Calculated properties

We ran HSE06+D3(BJ) on an O vacancy near the a-HfO2/monolayer-WSe2 interface (a-HfO2 side, 5.2 Å from interface 1, site with 4 Hf nearest neighbors) (remark: one site in one model; shallow levels aren't counted; a nearby site is lower; a lower state of another sort isn't counted; a lower structure may be missing) and found that its stable charge with the Fermi level at the VBM of monolayer WSe2 is 2 e and its stable charge with the Fermi level at the CBM of monolayer WSe2 is 0.00 e.